Simulation summary

Crystal, Symmetry, System, Theory, Remark, Result
Nb₃WS₈, Cm, "Ta-on-Nb substitution (Ta_{Nb}) (site 3 of 3), sublattice concentration 1/12", rVV10, -, average DOS within approximately ±0.4 eV of the Fermi level 0.554 states/eV per atom
Sr₃PdSn₃Bi₂(101̄0) surface, P6̄2m, film thickness 14.1 Å, HSE06, doubtful, vacuum work function 3.01 eV